Computed values

CsSrBi [P4/nmm]
functional: PBEsol
remark: without LO-TO splitting
highest optical phonon frequency at Γ: 126 1/cm

UFeAs2 [P4/nmm], (100)-oriented surface, 3.9 Å film
functional: LDA
density of states within about 0.2 eV of the Fermi energy: 1.261 states/eV per atom
maximum local spin moment: 0.000 Bohr magnetons

CaLaSi2 [Cmcm]
functional: PBEsol
softest optical mode frequency at q = 0 (negative if unstable): 106.0 1/cm

L12 TaCo3 [Pm-3m], (311)-oriented surface, 5.4 Å film
functional: HSE06
calculated energy gap: 0.00 eV